Simulation summary

Task: estimate the r2SCAN result for Na2 Ni2 Np1 Se4 (P-1).
Answer: hole mass along an axis tilted 2° from [1−10] 1.4 m_0, hole mass along an axis tilted 34° from [10−1] 3.3 m_0 and hole mass 20° off the ab-plane normal 8.0 m_0

Q: What does r2SCAN+rVV10 give for C14H24AuKN2O6S2 (P-1)?
A: The effective hole mass along a direction 13 degrees from the crystallographic b axis is 10 m_0 and the mh* (20° from a*) is 23 m_0.

Task: estimate the r2SCAN+rVV10 result for C14H15BrN2O2 (C2).
Answer: mh* along b 4.1 m_0 and effective hole mass along a direction 2° from the a axis 10 m_0

Q: What does r2SCAN give for AlF3 (aluminum trifluoride) (Cmmm)?
A: The m*h,∥c is 2.0 m_0, the mh* along b is 4.5 m_0 and the hole mass along the a-axis is 21 m_0.

Task: estimate the r2SCAN+rVV10 result for ordered NaSn0.5Ge0.5P (P3m1).
Answer: m* of holes parallel to the (001) plane 3.4 m_0 and m*h,∥c 0.17 m_0

Q: What does r2SCAN+rVV10 give for F2 H2 N1 P1 (P21/c)?
A: The effective hole mass along a direction 2° from the a axis is 1.3 m_0, the mh* along b is 2.8 m_0 and the hole mass 2° off the ab-plane normal is 5.5 m_0.

Q: What does r2SCAN+rVV10 give for C10H12Br2O2 (P-1)?
A: The effective mass of holes at 5° to the ac-plane normal is 1.8 m_0, the effective hole mass along a direction 4° from the a axis is 4.0 m_0 and the hole mass 2° off the ab-plane normal is 36 m_0.

Task: estimate the r2SCAN result for Cs2 F5 Na1 O1 Zr1 (I4mm).
Answer: m* of holes parallel to the (001) plane 2.2 m_0

Q: What does r2SCAN+U give for triclinic bismuth nickel oxide?
A: The effective hole mass along a direction 32° from the a axis is 3.1 m_0, the effective hole mass along a direction tilted 32° from the c axis is 3.5 m_0 and the effective mass of holes at 16° to the ac-plane normal is 3.9 m_0.

Task: estimate the r2SCAN+rVV10 result for I2 S1 Sr2 (R-3m).
Answer: m* of holes parallel to the (001) plane 1.5 m_0 and m*h,∥c 1.1 m_0

Q: What does r2SCAN give for As3 Bi2 K3 O12 (C2/c)?
A: The mh* (18° from a*) is 2.6 m_0 and the effective hole mass along a direction tilted 18° from the c axis is 6.6 m_0.

Task: estimate the r2SCAN+U result for KFe2O4(O2) (P-1).
Answer: effective hole mass along a direction 6° from the a axis 5.8 m_0, hole mass along an axis tilted 20° from [011] 11 m_0 and hole mass along an axis tilted 4° from [01−1] 20 m_0